Simulation summary

Q: What does RPBE//rev-vdW-DF2 give for H atom adsorbed on Mo(110) at a C6H6 precoverage of 1.1 nm⁻² (1.75 nm² cell) (remark: the same calculation in rev-vdW-DF2 missed its lab check on clean surfaces)?
A: The formation energy (against H2(g)) is -0.59 eV.

Task: estimate the r2SCAN+rVV10 result for 2H-MoTe2 (P63/mmc) with P on 6.25% of the Te sites (1.6×10²¹ cm⁻³) (bulk layered crystal, periodic array of neutral dopants, at the undoped r2SCAN+rVV10 lattice) (remark: not checked against measurements).
Answer: mean linear lattice strain if the cell were freed -0.654 %, lattice strain along c if the cell were freed -1.496 %, lattice strain perpendicular to c if the cell were freed -0.234 %, linear lattice strain per dopant density -4.03 Å³ and theoretical change in the band gap from the dopants' lattice strain alone -0.072 eV

Q: What does r2SCAN on r2SCAN+rVV10 geometries give for the Ti-site Mg dopant–oxygen vacancy complex at the 180° (100) domain wall in tetragonal PbTiO3 (with a and b clamped to SrTiO3, charge 0, defect at (0.5, 0.5, 0.5) and (0.5, 0.5, 0) of the non-polar parent's cell, one defect per 65 Å² of wall) (remark: not checked against measurements; the defect partly reverses its neighbours)?
A: The binding energy to the wall (positive if they attract) is 0.068 eV and the size of its energy difference between the two domains is 0.240 eV.

Q: What does PBE0-D3(BJ) on r2SCAN+rVV10 geometries give for the reaction Si-CH3 + H2O → Si-OH + CH4 of one molecule with one Si-CH3 bond in organosilica glass (SiCOH) with Si:CH3 = 3:2 (model composition Si27C18O45H54) (at one 1.84 Å bond picked as typical, with the attacked Si bonded to 3 O and 1 C, and the leaving C to 3 H and 1 Si at angles of 110°, 111° and 111° to the bond) (remark: the glass is a bond-switching model)?
A: The theoretical gap of the cell at Γ (before the molecule comes) is 7.88 eV, the theoretical gap of the cell at Γ (with the molecule beside it, before it reacts) is 7.94 eV, the theoretical gap of the cell at Γ (at the transition state) is 6.80 eV and the theoretical gap of the cell at Γ (in the product) is 7.94 eV.

Task: estimate the DD-r2SCAN result for a Sb-for-Ga substitution in wurtzite GaN (net spin 0 μB at charge +2 and 1 μB at charge +1) (remark: such values missed their lab check).
Answer: relaxation energy (charge +2, from the geometry of charge +1) 0.96 eV, Huang Rhys factor (charge +2, from the geometry of charge +1) 20, effective phonon energy (charge +2, along the +2/+1 configuration coordinate) 44 meV, effective phonon energy (charge +1, along the +2/+1 configuration coordinate) 38 meV and emission width at 0 K (hole capture at charge +1) 0.52 eV

Task: estimate the DFT-PBEsol result for a single adsorbed Rh atom on Rh(111) surface-alloyed with Zn to 25% of the top layer (remark: the added element's arrangement is assumed).
Answer: distance to the nearest Rh atom (at the easiest hop's saddle) 2.36 Å, height above the clean surface's outermost atom (at the easiest hop's saddle) 1.68 Å, Bader charge (at the easiest hop's saddle) -0.09 e and magnitude of its Hirshfeld spin moment (at the easiest hop's saddle) 0.00 μB

Task: estimate the optB88-vdW//r2SCAN+rVV10 result for the reaction [C2H3O2]* + Zr(NMe2)4 → NMe2* + [C2H3O2]Zr(NMe2)3* (Zr(NMe2)4 = tetrakis(dimethylamido)zirconium) at a full inhibitor layer of acetic acid (bound by AcOH + OH* → C2H3O2* + H2O; 4.5 per nm²), less one molecule per cell, on hydroxylated m-ZrO2(-111) surface (4.5 bridging OH/nm²) (1.33 nm² cell) (remark: not checked against measurements; from a constrained structure, not a true saddle; the constraint may raise the top).
Answer: transition-state energy (relative to the separated reactants) -0.06 eV and activation barrier (from the adsorbed state) 1.23 eV

Q: What does ωB97M-V//ωB97X-D3(BJ) give for AsH(OH)⁺ → AsH⁺ + OH (gas phase) (remark: not checked against measurements)?
A: The dissociation energy at 0 K is 4.44 eV.